Computed values

## BaGaAlO4 (C2)
HSE06 hybrid DFT results
formation energy: -2.73 eV per atom

## MoAlB MAB phase(010) surface (Cmcm)
the study of adsorption in HSE06 (starting from r2SCAN's structures) results
adsorption energy of H by HSE06: -0.75 eV
adsorption energy of S by HSE06: -2.14 eV
adsorption energy of H less that of S by HSE06: 1.39 eV

## Ni2SnP (Pnma)
r2SCAN meta-GGA results
shear modulus: 62 GPa
Young's modulus: 161 GPa

## Mo2Be3B2 (Cmmm)
r2SCAN meta-GGA results
formation energy: -0.18 eV per atom